DFT results

crystal; space group; case; functional; remark; result
m-ZrO2; -; Ir(Zr), q = -2, S = 1/2, approximately C1 symmetry; HSE06; this charge is never the stable one; "net spin on all the Ir atoms 0.83 electrons; net spin on all the O atoms 0.17 electrons; net spin on all the Zr atoms 0.00 electrons"
beta-Si3N4; P63/m, hexagonal; Ir(i), q = +2, S = 1/2, approximately Ci symmetry; r²SCAN on HSE06 geometries; -; "net spin on all the Ir atoms 0.72 electrons; net spin on all the N atoms 0.27 electrons; net spin on all the Si atoms 0.01 electrons"